DFT results

Crystal & Symmetry & Case & Theory & Remark & Result \\
\hline
CuAu-type In$_{0.5}$Ga$_{0.5}$As & - & arsenic–indium divacancy, alloy with ordered site occupancies, energetically preferred defect structure taken separately for each charge & HSE & not checked against measurements & transition level above valence band (+1/0) 0.13 eV; pressure coefficient of the transition level's height above the valence band (+1/0) -9 meV/GPa; pressure coefficient of the transition level's depth below the conduction band (+1/0) 113 meV/GPa \\
monoclinic O$_2$Zr & - & zirconium-site lithium, M$_{tot}$ = 0 μ_B at q = -1, M$_{tot}$ = 1 μ_B at q = -2 & HSE & one charge is never the lowest (negative U) & transition level above valence band (-1/-2) 2.13 eV; transition level below conduction band (-1/-2) 3.16 eV \\
alpha-N$_4$Si$_3$ & P31c, No. 159 & nitrogen-site hydrogen, site 2a, first coordination shell 3 × Si, average site–Si distance 1.73 Å & HSE & the host's gap may be too narrow & transition level above valence band (+2/0) 1.64 eV; transition level below conduction band (+2/0) 4.49 eV; transition level above valence band (0/-2) 4.21 eV; transition level below conduction band (0/-2) 1.92 eV \\
zinc-blende AsGa & - & gallium-site tantalum & HSE & spin-orbit coupling matters here, and is left out; less sure for a partly filled d or f shell & transition level above valence band (+1/0) 0.55 eV; transition level below conduction band (+1/0) 0.80 eV \\
an adatom of Al on free-standing monolayer 1T-SnSe2 & - & - & r2SCAN+rVV10 & the same atoms are lower as another defect; such values missed their lab check & transition level above valence band (+2/+1) -0.61 eV; transition level below conduction band (+2/+1) 1.71 eV; transition level relative to the vacuum level (+2/+1) -6.94 eV \\
GaInO$_4$Zn & R3m, No. 160 & gold interstitial defect & G0W0 from r2SCAN + r2SCAN relaxation energies & a lower state may be missing; the guest may have taken a host atom's site; spin-orbit coupling matters here, and is left out; less sure for a partly filled d or f shell; an unsure finite-size correction; the host's gap may be too narrow; not converged with the cell's size; not checked against measurements & transition level above valence band (+3/+1) 0.93 eV \\
H-for-Se substitution in a freestanding monolayer of GaSe & - & - & r2SCAN+rVV10 & such values missed their lab check & transition level above valence band (+1/0) 1.11 eV; transition level below conduction band (+1/0) 1.48 eV; transition level relative to the vacuum level (+1/0) -4.97 eV; transition level above valence band (0/-1) 1.37 eV; transition level below conduction band (0/-1) 1.22 eV; transition level relative to the vacuum level (0/-1) -4.71 eV \\
beta-Ga$_2$O$_3$ & C2/m, No. 12 & defect pair of gallium-site germanium and the oxygen self-interstitial, minimum-energy configuration at every charge state & r²SCAN & the pair may not be bound; its two charges lie on unlike sites or axes; not checked against measurements & transition level above valence band (+2/+1) 0.38 eV; pressure coefficient of the transition level's height above the valence band (+2/+1) -8 meV/GPa; pressure coefficient of the transition level's depth below the conduction band (+2/+1) 53 meV/GPa \\